Computed values

| Formula | System | Method | Remark | Result |
|---|---|---|---|---|
| α-cristobalite SiO2(101) with 4.9 single silanols per nm² | reaction O-H* + Sn(NMe2)4 → O-Sn(NMe2)3* + HNMe2 (first ligand exchange), 1.63 nm² cell | r²SCAN+rVV10 | this method missed its lab check on barriers; no saddle was found; the barrier from the intact adsorbed state is unknown | activation barrier (from the start of the path) 0.00 eV; overall barrier (largest rise from any state to a later one, desorption included) 0.67 eV |
| stepped Si(001)-(2×1) with rebonded SB steps, H-terminated except at the reaction site | reaction BH3(g) → BH2* + H* (dissociative adsorption) at the two atoms of the upper terrace's last dimer (bare Si and bare Si), 4.73 nm² cell | HSE06-D3(BJ)//r²SCAN+rVV10 with a CCSD(T) cluster correction | r2SCAN+rVV10 missed its lab check on barriers | activation barrier (from the adsorbed state) 0.01 eV; transition-state energy (relative to the separated reactants) -1.89 eV; reverse barrier 0.06 eV |
| H-passivated Si(001)-(2×1) | reaction GaCl3(g) + H* → GaCl2* + HCl(g) (exchange with a surface group; the two bonds swap partners) at a surface Ge atom next to Ge, 2.36 nm² cell | HSE06-D3(BJ)//r²SCAN+rVV10 | not checked against measurements | activation barrier (from the adsorbed state) 1.10 eV; transition-state energy (relative to the separated reactants) 0.26 eV; reverse barrier (from the adsorbed products) 0.82 eV; overall barrier (largest rise from any state to a later one, desorption included) 1.10 eV |